Calculated properties

HgMnS2 (space group R3m) by r2SCAN → magnetic moment per atom 0.0 μB/atom
Mn2VTe5 (space group C2/c) by r2SCAN+rVV10 → calculated density 6.43 g/cm³, energy above the lowest-energy combination of other phases 54 meV/atom, E_coh 3.49 eV atom⁻¹, density of states at the Fermi level 0.29 per eV per atom
HfV(BO3)2 (space group R-3) by r2SCAN+U → maximum on-site magnetic moment 2.33 μ_B, magnetic polarization J 0.00 T, energy gain of the FM state over the most stable alternative spin configuration -3 meV per magnetic atom
VSbP (space group Pmma) by r2SCAN+rVV10 → formation energy per atom -0.4 eV atom⁻¹
Li2Ni3O5 (space group C2/m) by r2SCAN+U (remark: the magnetic order is undecided) → magnetic moment per atom 0.2 μB/atom
Al3CrO6 (space group P-31c) by r2SCAN+U → average volume per atom 9 Å³/atom
TcAs3 (space group Pnma) by HSE06 → energy release (−ΔE) on reactive uptake of O2 3.91 eV per molecule, first-step O2 uptake by mass 11.2 %
RbNa2P (space group Fm-3m), (100) surface by r2SCAN → surface formation energy 0.3 J m-2